Computed values

Calculations on a Ni dopant on a Si site in 3C-SiC in F-43m (N↑ − N↓ equivalent to 2 μB at q = 0 and 3 μB at q = -1) with HISS (remark: this method missed its lab check) yield a (0/1−) thermodynamic transition level above the valence band edge of 1.08 eV and a (0/1−) thermodynamic transition level below the conduction band edge of 1.67 eV.
With r²SCAN, we obtain for an As dopant on a Hf site in monoclinic HfO2 (N↑ − N↓ equivalent to 1 μB at q = -2 and 0 μB at q = -3) (remark: one charge is never the lowest (negative U); the same atoms are lower as another defect; this method missed its lab check) a (2−/3−) thermodynamic transition level above the valence band edge of 4.29 eV and a (2−/3−) thermodynamic transition level below the conduction band edge of 0.30 eV.
Calculations on interstitial vanadium (V, which isn't a vacancy) in diamond cubic Si in Fd-3m (in its lowest form at each charge) with r²SCAN (remark: the spin is unsure) yield a (2+/1+) thermodynamic transition level above the valence band edge of 0.21 eV, a shift per unit pressure of the (+2/+1) defect level measured from the valence band edge, ET − EV of -9 meV/GPa and a pressure coefficient of EC − ε(+2/+1) of -9 meV/GPa.
With DD-r2SCAN, we obtain for antisite Si on the N sublattice adjacent to an O dopant on a N site in β-Si3N4 in P6_3/m (lowest-energy configuration for each charge state) (remark: not checked against measurements) a (1−/2−) thermodynamic transition level above the valence band edge of 5.07 eV, a shift per unit pressure of the (-1/-2) defect level measured from the valence band edge, ET − EV of -1 meV/GPa and a pressure coefficient of EC − ε(-1/-2) of 15 meV/GPa.
Calculations on Ge on S's site in free-standing monolayer 1T-SnS2 with dielectric-dependent range-separated hybrid r2SCAN (remark: the same atoms are lower as another defect; such values missed their lab check) yield a (0/1−) thermodynamic transition level above the valence band edge of 2.37 eV, a (0/1−) thermodynamic transition level below the conduction band edge of 1.22 eV, a position of the 0/-1 defect transition level relative to E_vac of -5.66 eV, a (2+/0) thermodynamic transition level above the valence band edge of 1.59 eV, a (2+/0) thermodynamic transition level below the conduction band edge of 1.99 eV and a position of the +2/0 defect transition level relative to E_vac of -6.43 eV.
With r2SCAN+rVV10 + SOC, we obtain for a single-atom Cl adsorbate on free-standing puckered SnSe monolayer (remark: one charge is never the lowest in HSE06 (negative U); such values missed their lab check) a (1+/0) thermodynamic transition level above the valence band edge of 0.19 eV, a (1+/0) thermodynamic transition level below the conduction band edge of 1.11 eV, a position of the +1/0 defect transition level relative to E_vac of -4.46 eV, a (0/1−) thermodynamic transition level above the valence band edge of 0.34 eV, a (0/1−) thermodynamic transition level below the conduction band edge of 0.96 eV and a position of the 0/-1 defect transition level relative to E_vac of -4.30 eV.
With DD-RSH-CAM, we obtain for a Cl interstitial in rutile SnO2 in P4_2/mnm (remark: a lower state may be missing; a charge may not be stable; the host's gap may be too wide; this method missed its lab check) a (1+/0) thermodynamic transition level above the valence band edge of 3.53 eV, a (1+/0) thermodynamic transition level below the conduction band edge of 0.61 eV, a (0/1−) thermodynamic transition level above the valence band edge of 3.54 eV and a (0/1−) thermodynamic transition level below the conduction band edge of 0.60 eV.
Calculations on substrate-free 1L 2H-MoTe2 with one Y adatom with rev-vdW-DF2 (remark: such values missed their lab check) yield a (2+/1+) thermodynamic transition level above the valence band edge of -0.14 eV, a (2+/1+) thermodynamic transition level below the conduction band edge of 1.24 eV, a position of the +2/+1 defect transition level relative to E_vac of -5.22 eV, a (1+/0) thermodynamic transition level above the valence band edge of 0.60 eV, a (1+/0) thermodynamic transition level below the conduction band edge of 0.51 eV and a position of the +1/0 defect transition level relative to E_vac of -4.48 eV.
With G0W0@r2SCAN + r2SCAN relaxation energies, we obtain for a P dopant on an O site in alpha-quartz GeO2 (remark: the host's gap may be too narrow; not converged with the cell's size; not checked against measurements) a (0/1−) thermodynamic transition level above the valence band edge of 4.91 eV.
With dielectric-dependent range-separated hybrid r2SCAN, we obtain for In on Ga's site in free-standing monolayer GaS (remark: such values missed their lab check) a (0/1−) thermodynamic transition level above the valence band edge of 4.12 eV, a (0/1−) thermodynamic transition level below the conduction band edge of 0.17 eV and a position of the 0/-1 defect transition level relative to E_vac of -3.22 eV.
Calculations on Ni_i in amorphous CaMgSi2O6 (cell average, taking the minimum-energy configuration from each cell) with PBEsol on r2SCAN geometries (remark: not checked against measurements; a learned potential made the glass) yield a (2+/1+) thermodynamic transition level above the valence band edge of 1.46 eV, a (1+/0) thermodynamic transition level above the valence band edge of 2.38 eV and a (0/1−) thermodynamic transition level above the valence band edge of 3.61 eV.
Calculations on W-site Te in free-standing 2H-WTe2 single layer with r2SCAN+rVV10 (remark: such values missed their lab check) yield a (1−/2−) thermodynamic transition level above the valence band edge of 1.41 eV, a (1−/2−) thermodynamic transition level below the conduction band edge of -0.24 eV and a position of the -1/-2 defect transition level relative to E_vac of -3.47 eV.
Calculations on aluminum ad-atom on a free-standing single sheet of hexagonal BN with r2SCAN+rVV10 (remark: such values missed their lab check) yield a (1+/0) thermodynamic transition level above the valence band edge of 1.93 eV, a position of the +1/0 defect transition level relative to E_vac of -4.11 eV, a (0/1−) thermodynamic transition level above the valence band edge of 4.78 eV and a position of the 0/-1 defect transition level relative to E_vac of -1.26 eV.
Calculations on a W dopant on a Ga site in GaN (N↑ − N↓ equivalent to 0 μB at q = +3 and 1 μB at q = +2) with HSE06 yield a (3+/2+) thermodynamic transition level above the valence band edge of 1.47 eV and a (3+/2+) thermodynamic transition level below the conduction band edge of 1.75 eV.
With r²SCAN, we obtain for oxygen interstitial defect in amorphous In-Ga-Zn oxide of metal composition In:Ga:Zn = 1:3:2 (site with a peroxide configuration at q = 0, O–Ga and O–Zn bonds of 1.92 and 2.12 Å on one O and 1.89 and 2.00 Å on the other, respectively) (remark: a learned potential made the glass; not checked against measurements, and a related check on crystals missed; one site in one model) a (0/2−) thermodynamic transition level above the valence band edge of 0.72 eV.
Calculations on a Zr dopant on a Ge site in cristobalite-like GeSe2 in I-42d with HSE06 (remark: less sure for a partly filled d or f shell; the host's gap may be too narrow) yield a (0/2−) thermodynamic transition level above the valence band edge of 1.83 eV and a (0/2−) thermodynamic transition level below the conduction band edge of 0.65 eV.
With DD-r2SCAN, we obtain for an oxygen divacancy in cubic Y2O3 in Ia-3 (lowest-energy configuration for each charge state) (remark: a doubtful electronic state; not checked against measurements) a (1+/0) thermodynamic transition level above the valence band edge of 5.38 eV, a shift per unit pressure of the (+1/0) defect level measured from the valence band edge, ET − EV of 4 meV/GPa and a pressure coefficient of EC − ε(+1/0) of 26 meV/GPa.
With G0W0@r2SCAN + r2SCAN relaxation energies, we obtain for interstitial B in wurtzite BeO in P63mc (remark: a lower state may be missing; the host's gap may be too narrow; not converged with the cell's size; not checked against measurements) a (1+/0) thermodynamic transition level above the valence band edge of 6.38 eV and a (0/1−) thermodynamic transition level above the valence band edge of 7.69 eV.
With HSE06, we obtain for a Fe dopant on a Ga site in ZnInGaO4 in R3m (remark: less sure for a partly filled d or f shell; the host's gap may be too narrow; this method missed its lab check) a (1+/0) thermodynamic transition level above the valence band edge of 0.75 eV and a (1+/0) thermodynamic transition level below the conduction band edge of 2.28 eV.
Calculations on a Be dopant on an Al site in α-Al2O3 in R-3c with r2SCAN with HSE06 band edges + a polaron self-interaction correction (remark: the host's gap may be too narrow; the carriers probably lie mostly on the host's atoms; this method missed its lab check) yield a (0/1−) thermodynamic transition level above the valence band edge of 2.12 eV and a (0/1−) thermodynamic transition level below the conduction band edge of 5.98 eV.
With HSE06, we obtain for a Zr dopant on an Al site in CuAu-ordered GaAlAs2 (ordered phase of the alloy) (remark: less sure for a partly filled d or f shell; this method missed its lab check) a (1+/0) thermodynamic transition level above the valence band edge of 1.21 eV and a (1+/0) thermodynamic transition level below the conduction band edge of 0.64 eV.
With DD-RSH-CAM, we obtain for a Gd dopant on a Mg site in MgO (remark: the host's gap may be too wide; this method missed its lab check; 4f levels left out) a (1+/0) thermodynamic transition level above the valence band edge of 8.30 eV and a (1+/0) thermodynamic transition level below the conduction band edge of 0.22 eV.
With HSE06, we obtain for a B dopant on a Sb site in orthorhombic Sb2Se3 (4c site, 6-fold coordinated by selenium, average site–Se distance 2.95 Å) (remark: a charge may not be stable; a lower state may be missing) a (0/2−) thermodynamic transition level above the valence band edge of 1.31 eV and a (0/2−) thermodynamic transition level below the conduction band edge of 0.15 eV.
Calculations on Ag substituting for Sn in free-standing monolayer SnO with HSE06 (remark: the defect holds the carrier little better than the perfect sheet does; the carrier is lower when delocalised; an unsure charge correction; such values missed their lab check) yield a (2+/1+) thermodynamic transition level above the valence band edge of -0.61 eV, a (2+/1+) thermodynamic transition level below the conduction band edge of 4.60 eV and a position of the +2/+1 defect transition level relative to E_vac of -6.71 eV.
Calculations on a C dopant on a Ti site in rutile TiO2 with HSE06 (remark: the host's gap is unsure) yield a (4+/0) thermodynamic transition level above the valence band edge of 0.90 eV and a (4+/0) thermodynamic transition level below the conduction band edge of 2.51 eV.
With HSE06, we obtain for interstitial Mo in FeSi-type RuSi in P213 (remark: an unsure finite-size correction; a lower state may be missing; spin-orbit coupling matters here, and is left out; less sure for a partly filled d or f shell; a level near a band edge may be too shallow; a charge may not be stable; this method missed its lab check) a (3+/2+) thermodynamic transition level above the valence band edge of 0.03 eV and a (3+/2+) thermodynamic transition level below the conduction band edge of 0.73 eV.
With DD-r2SCAN, we obtain for Si on Al's site next to a vacancy of N in wurtzite AlN in P63mc (in its lowest form at each charge) (remark: its two charges lie on unlike sites or axes; not checked against measurements) a (1+/0) thermodynamic transition level above the valence band edge of 4.41 eV, a shift per unit pressure of the (+1/0) defect level measured from the valence band edge, ET − EV of 2 meV/GPa and a pressure coefficient of EC − ε(+1/0) of 42 meV/GPa.
With DD-r2SCAN, we obtain for an In monovacancy in c-In2O3 (In site with O coordination number 6 and average bond distance 2.19 Å, supercell moment 3 μB for charge +2, 2 μB for charge +1) (remark: the same atoms are lower as another defect; the spin is unsure) a (2+/1+) thermodynamic transition level above the valence band edge of 1.14 eV and a (2+/1+) thermodynamic transition level below the conduction band edge of 2.38 eV.
With HSE06, we obtain for a P interstitial in 2H-WS2 (remark: a lower state may be missing; this method missed its lab check) a (0/1−) thermodynamic transition level above the valence band edge of 0.15 eV and a (0/1−) thermodynamic transition level below the conduction band edge of 1.44 eV.
Calculations on a B interstitial in ZrO2 in P4_2/nmc with r2SCAN with HSE06 band edges (remark: a lower state may be missing; the host's gap may be too narrow) yield a (3+/1−) thermodynamic transition level above the valence band edge of 4.83 eV and a (3+/1−) thermodynamic transition level below the conduction band edge of 0.88 eV.
Calculations on a Re dopant on a Si site in zinc-blende SiGe (ordered-alloy cell, N↑ − N↓ equivalent to 1 μB with defect charge 0 and 0 μB with defect charge -1) with HSE06 yield a (0/1−) thermodynamic transition level above the valence band edge of 0.45 eV and a (0/1−) thermodynamic transition level below the conduction band edge of 0.65 eV.
With r2SCAN with HSE06 band edges, we obtain for a Cu dopant on a Si site in sinoite (Si2ON2) (remark: less sure for a partly filled d or f shell; an unsure finite-size correction; the host's gap may be too narrow; this method missed its lab check) a (2−/3−) thermodynamic transition level above the valence band edge of 5.53 eV and a (2−/3−) thermodynamic transition level below the conduction band edge of 1.08 eV.